DFT results

| Compound | System | Theory | Remark | Core-level Ni 2p3/2 binding energy (from the Fermi level, calibrated to one measured line) [eV] |
|---|---|---|---|---|
| clean NiSi(010) (Pnma setting, b the shortest axis) | surface Ni atom (bonded to 4 Si, and to S of the adsorbate; level with the adsorbate-free surface's top heavy atom) beside adsorbed atomic S, surface coverage 0.89 nm⁻² | PBEsol ΔSCF on r2SCAN+rVV10 geometries | its lab check passed, but had no case like this; the thin slab distorts; the surface is metastable, as it has a lower form; its calibration, in a metal, may not carry over; a bond of the surface opens | 852.97 |